Computed values

Cd2SeTe [P-4m2], +2% biaxial strain in the (001) plane by DFT (PBEsol) (remark: without LO-TO splitting) -> ω_max(Γ) 167 cm⁻¹
SnSi3 [P-4m2] by GFN1-xTB (tight binding) -> min. optical phonon freq. at Γ (imag. as negative) 73.90 cm⁻¹
CrZn3As2Cl2 [Cmm2, orthorhombic] by MACE-MPA-0 (machine-learned potential) -> GH 19.26 GPa, E_VRH 49.37 GPa, polycrystalline Poisson's ratio ν (Hill average) 0.282, polycrystalline P-wave velocity 3.725 km/s, polycrystalline transverse sound velocity 2.052 km/s, ΘD (elastic) 245.7 K
ordered CoGe0.4Si0.6 [P4/mmm, tetragonal] by DFT (PBEsol) -> a 2.750 angstrom, c-axis length 14.61 angstrom, ρ 7.879 g/cm3, nearest-neighbor distance averaged over all atoms 2.396 angstrom, shortest bond length from Si to its first coordination sphere 2.340 angstrom, maximum first-shell Si–neighbour separation r_max 2.405 angstrom